diamond cubic elemental silicon (space group Fd-3m), V(Si)–N(Si) complex, minimum-energy configuration at every charge state | DD-r2SCAN (remark: the spin is unsure) | (-/0) level relative to the valence band maximum: 0.79 eV | pressure coefficient of ε(0/-1) − E_V: -45 meV/GPa | shift per unit pressure of the (0/-1) trap depth measured from the conduction band edge, E_C − E_T: 28 meV/GPa
α-cristobalite SiO2(101) with 4.9 single silanols per nm², reaction O-BCl2* + H → O-BCl* + HCl (ligand's removal by a hydrogen atom; following O-H* + BCl3 → O-BCl2* + HCl; the grafted B is bonded to one O of the surface), 1.63 nm² cell | r2SCAN+rVV10 (remark: not checked against measurements) | precursor-state adsorption energy before reaction (negative = bound): -0.09 eV | E_rxn (separated products vs. separated reactants): 0.61 eV | product-complex energy relative to the separated reactants (products adsorbed, not yet desorbed): 0.19 eV | E_des (product): 0.42 eV
Si3N4(0001) (β phase, clean surface), band of the rock of CH3 bonded to N (the 2nd highest in wavenumber of 3 such; 6 modes per cell) at the reacting site after the step Hf(NEtMe)4 → Hf(NEtMe)3* + NEtMe*, cell covering 1.5 square nanometres | r2SCAN+rVV10 (remark: such values missed their lab check in r2SCAN+rVV10; the product may have lower forms) | ω_harm (intensity-weighted mean): 1153 cm⁻¹
c-boron nitride, S(N) center, charge state +1 | r²SCAN (remark: such values missed their lab check) | initial-state N 1s core-level shift (CLS) in binding energy vs. pristine bulk, mean over 12 atoms 2.6 Å from the defect centre: 0.84 eV
rutile (001) TiO2/GeO2 SL, 3 and 3 cation planes in turn, stress-free, space group Amm2, the ideal rutile cell's axes a ≤ b, single domain at 0 K and fixed strain | r2SCAN+rVV10 with PBEsol's Born charges and ε∞ (remark: this method missed its lab check; the cell is polar, so this may be a frozen ferroelectric's response; undoped rutile TiO2 comes out much too soft) | out-of-plane dielectric constant between fields of ±1 MV/cm: 25.5 | change in cross-plane polarization from 0 to 1 MV/cm: 2.17 μC/cm² | energy storage density (ESD) for a cross-plane field of 1 MV/cm: 1.08 J/cm³
reaction MoH2(Cp)* → MoH(Cp)* + H* on Si-terminated hexagonal MoSi2(10-11) | r2SCAN+rVV10//rev-vdW-DF2 (remark: this method puts whole depositions too far uphill) | ΔE_r (each adsorbed species calculated separately): -0.27 eV
melt-quenched amorphous InGaZnO4 (quench rate 270 K/ps), Zn atom (bonded to 4 O at 1.90 to 2.31 Å), defect-free, melt-quenched sample 8 | HSE06 on r2SCAN geometries (remark: such values missed their lab check; a learned potential made the glass) | ⁶⁷Zn NMR quadrupolar coupling parameter C_Q: -35.2 MHz
Al-doped polar orthorhombic HfO2 (Pca2₁) with Al on 6.25% of cation sites and charge-compensating vacancies on 1.56% of O sites, (001) film, +2% biaxial strain, one Hf30Al2O63 SQS | r2SCAN+rVV10 (remark: not checked against measurements) | calculated VBM–CBM gap (counting any defect levels): 4.15 eV
cubic Sc2O3 (space group Ia-3), F on O's site next to a vacancy of O, in its lowest form at each charge | HSE06 (remark: not checked against measurements) | lowest eigenvalue of the elastic dipole tensor in charge state -1, with the Fermi level at the VBM (positive for lattice expansion): 4.3 eV | second-largest principal value of the elastic dipole tensor P_ij at q = -1 with the Fermi level at the valence band edge (positive sign for expansion): 6.7 eV | largest elastic dipole eigenvalue at charge -1, Fermi energy at the valence-band maximum (positive if the lattice expands): 9.5 eV
polar orthorhombic (Pca21) HfO2 with Ba on 6.25% of the cation sites and compensating vacancies on 3.12% of the O sites, stress-free, one quasi-random Hf30Ba2O62 cell | r2SCAN+rVV10 | average Bader charge of Ba: 1.53 e | average Bader charge of Hf: 2.72 e | average Bader charge of O: -1.36 e
amorphous Ga-Zn mixed oxide with a molar Ga-to-Zn ratio of 1:2, O atom (bonded to 1 Ga and 2 Zn; 3.47 Å from the defect) at interstitial H (charge -1; as a hydroxyl; nearest metals Zn at 2.5 Å, Zn at 2.7 Å, Zn at 2.8 Å, Ga at 2.9 Å and Ga at 3.0 Å) | HSE06 on r2SCAN geometries (remark: such values missed their lab check; a learned potential made the glass; it may ionize in a larger cell; metals trap two of the electrons, and in HSE06 such forms are almost never as stable as charge +1) | ¹⁷O quadrupole coupling constant (C_Q): 4.70 MHz
the reaction CH3C(C)CHC* → CH2C(C)CHC* + H* on Ru(0001) | rev-vdW-DF2 (remark: not checked against measurements) | ΔE_r (each adsorbed species calculated separately): -0.09 eV
a free-standing (100) film of 6 cation layers cut from antipolar orthorhombic (Pbca) ZrO2, indexed on a 10.1 × 5.3 × 5.1 Å cell, with 3 H2O taken up on each face per 27 Å² cell | r2SCAN+rVV10 (remark: not checked against measurements) | E_form from bulk monoclinic P21/c and free molecular H2O at 0 K: -120.7 meV per cation | energy of the uncleaved crystal above the bulk monoclinic phase (space group P21/c): 21.0 meV per cation
4H-carborundum, B(C) center, 4H polytype, charge -1, on the C site with 4 Si at 1.89 Å, atom: Si with 3 C at 1.90 to 1.91 Å and 1 B at 1.91 Å, 1.9 Å from the defect | r²SCAN | Si Bader charge q (ground state): 2.55 e | shift in the QTAIM atomic charge of Si from its value in the defect-free crystal: -0.18 e
reaction AlH2(EtCp)* → AlH(EtCp)* + H* on Al-terminated RuAl(100) | rev-vdW-DF2 (remark: this method missed its lab check) | intrinsic activation energy of the surface step, from the adsorbed reactant: 0.97 eV | apparent activation energy relative to the gas-phase reactant: -1.66 eV
amorphous In-Ga mixed oxide with a molar In-to-Ga ratio of 3:1, O atom (bonded to 3 In and 1 Ga; 3.47 Å from the defect) at an O vacancy holding two H (charge +2; as one H on metal and a hydroxyl; the missing O was bonded to 1 In and 2 Ga; nearest metals In at 1.8 Å, Ga at 1.8 Å, Ga at 2.7 Å, Ga at 2.9 Å and Ga at 3.5 Å) | LAK on r2SCAN geometries (remark: such values missed their lab check; a learned potential made the glass) | ¹⁷O quadrupole coupling constant (C_Q): -2.37 MHz
amorphous In-Zn oxide (In:Zn = 1:3), Zn atom (bonded to 4 O; 2.90 Å from the defect) at an O vacancy holding one H (charge -1; as H on metal; the missing O was bonded to 1 In and 3 Zn; nearest metals Zn at 1.5 Å, Zn at 2.0 Å, Zn at 2.1 Å, In at 2.1 Å and In at 3.5 Å) | LAK on r2SCAN geometries (remark: such values missed their lab check; a learned potential made the glass; it may ionize in a larger cell; metals trap two of the electrons, and in HSE06 such forms are almost never as stable as charge +1) | ⁶⁷Zn NMR quadrupolar coupling parameter C_Q: 17.5 MHz
adsorbed Al(C2H5)Cl on Al/Co-terminated CoAl(110) | rev-vdW-DF2 (remark: this method missed its lab check) | formation energy (reference phases: Al(s), CH4(g), HCl(g), H2(g)): -1.49 eV
oxygen interstitial (O_i) in amorphous In-Zn oxide with In:Zn = 1:2, at a site where it rests at charge 0 as a peroxide ion, with O bonded to Zn at 1.97 Å, In at 2.09 Å, and O bonded to Zn at 2.06 Å, Zn at 2.12 Å, Zn at 2.18 Å | HSE06 (remark: a learned potential made the glass; not checked against measurements, and a related check on crystals missed; a single hole may be bound too weakly; one site in one model; a lower form of another sort isn't counted) | (-/0) level's depth below the conduction band minimum: 0.13 eV | (2-/-) level's depth below the conduction band minimum: 0.71 eV | (-/0) level relative to the valence band maximum: 1.89 eV | (2-/-) level relative to the valence band maximum: 1.30 eV
reaction Rh(MeCp)(chd)* + O* → Rh(chd)* + cyclo[C(CH3)(O)CHCHCHCH]* on Rh(111), chd: 1,3-cyclohexadiene | harmonic transition-state theory on r2SCAN+rVV10//rev-vdW-DF2 (remark: the same calculation in rev-vdW-DF2 missed its lab check on barriers; the path may rise further; only an estimate, as no saddle converged; the slab's lower magnetic state isn't used) | lg(k_f/s⁻¹) at 200 °C, site-normalised, unit coverages: 9.3 | lg(k_f/s⁻¹) at 300 °C, site-normalised, unit coverages: 9.7 | lg(k_f/s⁻¹) at 400 °C, site-normalised, unit coverages: 10.1 | log10 of the reverse rate constant in s⁻¹ at 300 °C, per site at unit coverages: 0.3
aqueous cleavage of the Hf-O bond of Hf(OH)3-OTi(OH)3 (a cluster model of doped or mixed HfO2) by H3PO4, 3 additional explicit waters, etchant concentration 1 mol/L, via initial coordination of the entering group to the metal | r2SCAN-D4/SMD//B3LYP-D4 (remark: this method missed its lab check; the change with temperature is unreliable; the metal has fewer neighbors than in many solids, so may react far more easily than its film; the metal may hold too few waters; ωB97M-V's barriers on metals are below measured ones; forms with a further bridge, which can be much lower, were left out) | lg(k/s⁻¹) per bond from Eyring theory at 80 °C and c(etchant) = 1 mol/L: 1.4 | lg(k/s⁻¹) per bond from Eyring theory at 160 °C and c(etchant) = 1 mol/L: 3.3
ZrO2 (monoclinic, (010) orientation) between TiN(001) electrode layers, model's 11 N atoms bonded to five Ti in the electrode in a stack | PBEsol on r2SCAN geometries (remark: atoms' shifts narrowly missed their lab check; one small model of the interface; the stack has a lower, rebuilt form; the stack's own moments are left out) | mean N 1s binding energy minus its electrode-interior mean in the initial-state picture: -0.33 eV | minimum initial-state N 1s binding energy minus the mean value inside the electrode: -0.37 eV | N 1s ΔBE (initial state, max) vs. the electrode-interior average: -0.21 eV
wurtzite ZnO with Be on 50% of the cation sites, stress-free, one quasi-random Zn24Be24O48 cell, single domain | PBEsol (remark: not checked against measurements) | e31: -0.48 C/m² | e15: -0.31 C/m² | piezoelectric modulus e31,f of a laterally clamped film: -0.77 C/m²
reaction Ti(CH3CH(CH3)O)4(g) + 3/2 [AlI3]2(g) + 5/2 H2(g) → Al3Ti(s) + 4 CH3C(CH3)O(g) + 9 HI(g) | ωB97M-V with measured sublimation enthalpies and rev-vdW-DF2's formation energy of the solid (remark: this method missed its lab check) | ΔH_r at 298 K: 14.43 eV
cubic gallium monophosphide, Ti(i) center | r2SCAN with HSE06 band edges (remark: a lower state may be missing; less sure for a partly filled d or f shell; a charge may not be stable) | (-/0) level relative to the valence band maximum: 2.23 eV | (-/0) level's depth below the conduction band minimum: 0.03 eV
the reaction SiF2N(CH3)2* → N(CH3)2* + SiF2* on Si-terminated TaSi2(10-12) | RPBE//rev-vdW-DF2 | intrinsic activation energy of the surface step, from the adsorbed reactant: 0.69 eV
a-InGaZnO (In:Ga:Zn = 2:1:2), O atom (neighbours Zn at 1.93 Å (which has 4 O), In at 2.07 Å (4 O), Zn at 2.14 Å (5 O), In at 2.55 Å (5 O)), defect-free quenched model 1 in its rearranged, lower-energy state, convolved with a 1 eV broadening function, energy axis calibrated on the observed ZnO peak | r2SCAN with half a core hole (remark: not checked against measurements; a learned potential made the glass) | O K-edge XANES peak height (absolute cross section, peak 1 of 4): 1.01 Mb | O K-edge XAS intensity at the top of peak 2 of 4 (as a cross section): 0.90 Mb | O K-edge NEXAFS cross section at the 3rd of 4 maxima: 1.04 Mb | σ_abs at the 4th of 4 O K-edge maxima: 0.42 Mb
rutile (001) TiO2/SnO2 SL, repeating sequence of 5 then 1 cation planes, unstressed cell | LDA (remark: not checked against measurements; the rutile cell can't hold a distortion that may lower it) | energy above the phase-separated mixture of 0.833 rutile TiO2 and 0.167 rutile SnO2: 53.0 meV per formula unit
(11-20) slab in vacuum with 10 cation layers cleaved from bulk wurtzite AlN (space group P6_3mc), with 3 adsorbed HF per face in a 27 Å² surface unit cell | r2SCAN on r2SCAN+rVV10 geometries (remark: not checked against measurements) | surface energy per unit area (mean of both faces, relative to the crystal and free HF at 0 K): -1.96 J m⁻² | energy with respect to bulk wurtzite (P63mc) and gas-phase HF at 0 K: -326.0 meV per cation | E_ads per HF on the clean slab (negative if exothermic): -2.499 eV
t-phase Hf0.5Zr0.5O2 (P42/nmc) with 12.5% La (cation-site basis) and 3.12% compensating O vacancies (O-site basis), coherent with the (001) plane of the polar phase at +2% biaxial strain, in its own most stable orientation, one SQS supercell (Hf14Zr14La4O62) | LDA (remark: the same calculation in r2SCAN+rVV10 missed its lab check; the tetragonal cell is distorted, and is tetragonal only on average) | average clamped static dielectric constant: 31.6 | out-of-plane static permittivity at fixed strain, fourfold axis in plane: 33.6 | minimum principal value of the static relative permittivity tensor at fixed strain: 28.1 | intermediate principal static dielectric constant at constant strain: 32.7 | ε_max^S (static, largest principal value): 34.0
reaction [Sn(OH)6]²⁻ + Cl⁻ + H⁺ ⇌ [SnCl(OH)5]²⁻ + H2O in aqueous solution | PBE0-D3(BJ)/SMD//B3LYP-D4 with 12 explicit outer waters (remark: not checked against measurements, and ωB97M-V/SMD's mean absolute error on binding constants is 1.8 log units) | log10(K_eq) at T = 25 °C: 5.5
baddeleyite-type hafnium(IV) oxide, Li(Hf) center, total magnetic moment 2 μB for q = +1 and 1 μB for q = 0 | HSE06 (remark: the same atoms are lower as another defect; the host also self-traps holes; from an extrapolated curve; such barriers missed their lab check, and real ones can be far lower) | classical activation energy for hole capture at charge 0, from the CC diagram: 0.10 eV | activation barrier for capture of a hole at charge 0, Marcus model: 0.11 eV